DFT results

Ag substituting for Ca in BaCa2MgSi2O8 [P-3] (1 in 6) was studied in DFT (PBEsol), where its net spin magnetic moment per cell equals 1 Bohr magnetons and its max. atomic spin moment m$_s$ equals 0.366 Bohr magnetons. Pb substituting for V in scheelite-type ScVO4 [I41/a] (10% Pb) was studied in r2SCAN meta-GGA, where its net spin magnetic moment per cell equals 1 Bohr magnetons and its max. atomic spin moment m$_s$ equals 0.113 Bohr magnetons. Within r2SCAN+rVV10, Te substituting for I (site 2 of 5) in Y6NiI10 [P-1] (10% Te) is found to have a net spin magnetic moment per cell of 1 Bohr magnetons and a max. atomic spin moment m$_s$ of 0.104 Bohr magnetons. Nickel replacing copper (Ni$_{Cu}$) (site 2 of 2) in triclinic BiCuO$_2$ [P-1] (1 out of 6) was studied in AM05, where its net spin magnetic moment per cell equals 1 Bohr magnetons and its max. atomic spin moment m$_s$ equals 0.822 Bohr magnetons. Antimony replacing selenium (Sb$_{Se}$) in monoclinic HgK$_2$SeTe [P2$_1$/m] (1 out of 6) was studied in DFT (PBEsol), where its net spin magnetic moment per cell equals 1 Bohr magnetons and its max. atomic spin moment m$_s$ equals 0.327 Bohr magnetons. Within r2SCAN meta-GGA, indium replacing silicon (In$_{Si}$) (site 1 of 2) in monoclinic GeSi$_2$N$_4$ [P2$_1$/m] (1 out of 8) is found to have a net spin magnetic moment per cell of 0.999 Bohr magnetons and a max. atomic spin moment m$_s$ of 0.201 Bohr magnetons. A neutral selenium-site vacancy (V$_{Se}$) (3-fold site) in monoclinic ThLi$_2$Cs$_2$Se$_4$ [C2/m] (cell size N$_{atoms}$ = 27) was studied in r2SCAN meta-GGA, where its net spin magnetic moment per cell equals 0.000 Bohr magnetons and its max. atomic spin moment m$_s$ equals 0.062 Bohr magnetons. W substituting for Mo in TiVMo2O10 [P4] (1 in 4) was studied in DFT (PBEsol), where its net spin magnetic moment per cell equals 1.996 Bohr magnetons and its max. atomic spin moment m$_s$ equals 0.790 Bohr magnetons. Bismuth replacing tantalum (Bi$_{Ta}$) in tetragonal VTa$_2$O$_6$ [P4$_2$/mnm] (1 out of 8) was studied in r2SCAN meta-GGA (remark: not the ground state), where its net spin magnetic moment per cell equals 10 Bohr magnetons and its max. atomic spin moment m$_s$ equals 1.977 Bohr magnetons. Lutetium replacing tin (Lu$_{Sn}$) in columbite-type tin dioxide (Lu doping level: 12.5%) was studied in r2SCAN meta-GGA, where its net spin magnetic moment per cell equals 1 Bohr magnetons and its max. atomic spin moment m$_s$ equals 0.177 Bohr magnetons. Zinc replacing cadmium (Zn$_{Cd}$) in monoclinic MnCd$_2$SbO$_6$ [C2/m] (1 out of 8) was studied in DFT (PBEsol) (remark: not the ground state), where its net spin magnetic moment per cell equals 16 Bohr magnetons and its max. atomic spin moment m$_s$ equals 3.297 Bohr magnetons. Within TPSS, N substituting for O (next to 2 Ti) in Ba3HfTi2O9 [Amm2] (11.1% N) is found to have a net spin magnetic moment per cell of 1 Bohr magnetons and a max. atomic spin moment m$_s$ of 0.643 Bohr magnetons.